{"compound": "Co₁₀VTa₅", "space_group": "#71", "method": "GGA-PBEsol", "largest V–ligand distance in the first coordination shell [Å]": 2.543}
{"compound": "Au₃Pd₄V", "space_group": "#69", "system": "-1% biaxial strain in the (001) plane", "method": "r²SCAN", "largest V–ligand distance in the first coordination shell [Å]": 2.818}